Computed values

formula	case	functional	remark	result
free-standing brookite TiO2(100) slab with 6 cation layers	indexed on a 9.2 × 5.4 × 5.1 Å cell, with 3 H2O taken up on each face per 28 Å² cell	r2SCAN+rVV10	not checked against measurements	effective coordination number in cation layer 1 (counted from the surface, mean of both faces) 5.4; effective coordination number in cation layer 2 (counted from the surface, mean of both faces) 5.9; effective coordination number in cation layer 3 (counted from the surface, mean of both faces) 5.8
(111)-cut slab of cubic HfO2 (P-43m) with 5 cationic layers and vacuum on both sides	at +1.5% biaxial strain, bare, held to its symmetry	r2SCAN+rVV10	not checked against measurements; keeps its phase only while its symmetry is held	effective coordination number in cation layer 1 (counted from the polarization's positive face) 6.3; effective coordination number in cation layer 2 (counted from the polarization's positive face) 7.2; effective coordination number in cation layer 3 (counted from the polarization's positive face) 7.2; effective coordination number in cation layer 4 (counted from the polarization's positive face) 7.3; effective coordination number in cation layer 5 (counted from the polarization's positive face) 6.3
unsupported (001) nanosheet comprising 3 cationic layers of orthorhombic Pca21-ZrO2	polar axis c, 1×2 cell, with 1 × (O²⁻ added on the positive face and O²⁻ taken off on the negative face) per 53 Å² cell	r2SCAN+rVV10	not checked against measurements; it may have no barrier to the lower form; only metastable	effective coordination number in cation layer 1 (counted from the polarization's positive face) 4.7; effective coordination number in cation layer 2 (counted from the polarization's positive face) 6.5; effective coordination number in cation layer 3 (counted from the polarization's positive face) 5.0
unsupported (100) nanosheet comprising 4 cationic layers of orthorhombic Pbcn-Hf0.5Zr0.5O2	indexed on a 4.9 × 5.7 × 5.2 Å cell, Hf and Zr in alternate planes, bare	r2SCAN+rVV10	not checked against measurements	effective coordination number in cation layer 1 (counted from the surface, mean of both faces) 4.7; effective coordination number in cation layer 2 (counted from the surface, mean of both faces) 5.9
substrate-free (010) film of beta-Ga2O3 (C2/m) made up of 10 cationic layers	indexed on a 12.2 × 3.0 × 5.8 Å cell, with 2 × (O replaced by 2 F) on each face per 69 Å² cell	r2SCAN+rVV10	not checked against measurements	effective coordination number in cation layer 1 (counted from the face with the higher vacuum level) 4.0; effective coordination number in cation layer 2 (counted from the face with the higher vacuum level) 4.9; effective coordination number in cation layer 3 (counted from the face with the higher vacuum level) 4.8; effective coordination number in cation layer 4 (counted from the face with the higher vacuum level) 4.9; effective coordination number in cation layer 5 (counted from the face with the higher vacuum level) 4.9; effective coordination number in cation layer 6 (counted from the face with the higher vacuum level) 4.9